Simulation summary

- gas-phase reaction CH3CH(CH3)NH2 → CH3CHCH2 + NH3: r2SCAN+rVV10//PBE0-D3(BJ) (remark: not checked against measurements) 298 K enthalpy of reaction 68.0 kJ mol⁻¹
- polar orthorhombic ZrO2 with Ge substituting for 6.25% of the cations, (111) film at 0% biaxial strain, one quasi-random Zr30Ge2O64 cell, lowest unconstrained path found for polarization reversal in 32 formula units: PBEsol (remark: not checked against measurements; the path passes a structure below both polar states) ferroelectric switching barrier 9.2 meV per formula unit
- reaction Ti(HN(CH3)2)(N(CH3)2)2Cp(NH)* → Ti(N(CH3)2)2Cp(NH)* + HN(CH3)2* on N/Ti-terminated TiN(100): optB88-vdW//rev-vdW-DF2 (remark: the same calculation in rev-vdW-DF2 missed its lab check; the barrier may be far too high, as the path may not begin at the reactant's lowest pose) activation energy from the adsorbed reactant 1.35 eV
- gas-phase dissociative ionization e⁻ + WO2(NMe2) → WO(NMe2)⁺ + O + 2 e⁻: PBE0-D3(BJ)//ωB97X-D3(BJ) (remark: not checked against measurements; a ground state's spin is unsure) reaction threshold energy from thermochemistry at 0 K 14.59 eV
- the aqueous cleavage of the Si-H bond of Si(OH)F2-H by HF2⁻, 3 further explicit waters, etchant at 1 mol/L, associative path: DLPNO-CCSD(T)/CBS//B3LYP-D4 plus ωB97M-V/SMD solvation (remark: this method missed its lab check) overall free-energy barrier ΔG‡ (25 °C, largest climb from the reactants or any earlier minimum, even an off-pathway one) 61.5 kJ mol⁻¹, log10(k_Eyring/s⁻¹) per bond at 25 °C with 1 mol/L etchant 2.0
- interstitial H in the SiO2/Si(111) interface region, 1.2 Å into the amorphous SiO2 from interface 2, bonded to 1 O at charge +1, bonded to 1 Si at charge -1: HSE06 (remark: one site in one model; this method missed its lab check; includes rebonding) offset ΔQ of the potential energy minima in the configuration coordinate diagram, +1/-1 8.1 amu^½ Å
- gas-phase reaction W(CO)5 → W(CO)4 + CO: a collision-limit estimate on ωB97M(2)//PBE0-D3(BJ) (remark: not checked against measurements) upper-limit estimate of log10(k∞ / s⁻¹) at T = 200 °C -2.4, upper-limit estimate of log10(k∞ / s⁻¹) at T = 300 °C 1.2, upper-limit estimate of log10(k∞ / s⁻¹) at T = 400 °C 3.7
- SiO2(101) (α-cristobalite, single SiOH: 4.9 nm⁻²), F atom (bonded to B; F-B 1.34 Å) of intact adsorbed BF3, coverage 0.61 per nm²: r2SCAN ΔSCF on r2SCAN+rVV10 geometries (remark: its lab check passed, but had no case like this) F 1s BE (vs. E_vac of the adsorbate-free surface, one-point calibration to experiment) 692.20 eV
- antipolar orthorhombic (Pbca) HfO2 with Ce on 6.25% of the cation sites, with the dopants filling adjacent cation planes in turn, normal to the polar phase's c axis, stress-free, Hf30Ce2O64 cell: LDA (remark: not checked against measurements) computed band gap (counting any defect levels) 2.30 eV
- 4H-carborundum, chlorine–carbon defect pair (Cl_C–C_Si), 4H polytype, charge +3, Cs symmetry, local vibrational mode: the highest of 4: r²SCAN (remark: may lie within the host's longitudinal optical band) ν_harm 1006 cm⁻¹, harmonic wavenumber ν̃ with the defect's carbon-12 atom replaced by carbon-13 986 cm⁻¹
- rutile tin(IV) oxide in P42/mnm, silver incorporated on the tin sublattice (Ag_Sn): DD-RSH-CAM highest stable charge state 1 e, lowest thermodynamically stable charge state -2 e
- zinc substituted for aluminum at the (112)[1-10] symmetrical tilt grain boundary in theta-CuAl2, most stable site, one solute atom per 0.83 nm²: r²SCAN solute-to-nearest-Cu distance for the Zn solute 2.48 Å, solute-to-nearest-Al distance for the Zn solute 2.68 Å, Bader charge on the Zn solute atom -0.43 e, Voronoi volume of the Zn solute 14.6 Å^3
- cubic carbon in Fd-3m, in shear on (111) along [-1-12], other stresses relaxed: r²SCAN (remark: this method missed its lab check; the crystal gives way abruptly) ideal shear strength τ_max (first peak of true stress vs. strain) 138.2 GPa
- amorphous Al2O3 with 7.2×10¹⁴ OH/cm², reaction O-H* + MoOCl4 → O-MoOCl3* + HCl, 1.11 nm² cell: rev-vdW-DF2//r2SCAN+rVV10 (remark: r2SCAN+rVV10 missed its lab check on barriers; one patch of a glass that a learned potential made; other bonds change too; the slab has a lower form) transition-state level, with the zero of energy at the separated reactants -0.99 eV
- free-standing monolayer h-BN with one H-functionalized pore (six-atom ring vacancy, one H at each of the 6 rim sites) and a single O2 molecule on the sheet, dissociated and chemisorbed: r2SCAN+rVV10 (remark: bonds of the sheet break open; the molecule pulls one of the sheet's atoms from its place; one such state, which may not be the lowest) maximum atomic displacement in the sheet 1.63 Å, magnetic moment from the integrated net spin density 0.00 μB
- reaction IrCl(CO)(a) → Ir(CO)(a) + Cl(a) on IrSi(011), Si termination, b < a < c axis convention: r2SCAN+rVV10//rev-vdW-DF2 (remark: the same calculation in rev-vdW-DF2 missed its lab check) activation energy from the adsorbed reactant 0.52 eV